Simulation summary

r²SCAN gives LaScNi10 [Pmmm, orthorhombic] a spontaneous magnetization of 0.27 T and a spin polarization P at the Fermi energy of -53 %.

r²SCAN gives ZrNi2P2 [P-3m1, trigonal] a Zr 4d PDOS at E_F (states/eV/Zr atom) of 0.57, a Ni 3d PDOS at E_F (states/eV/Ni atom) of 0.65 and a P 3p PDOS at E_F (states/eV/P atom) of 0.35.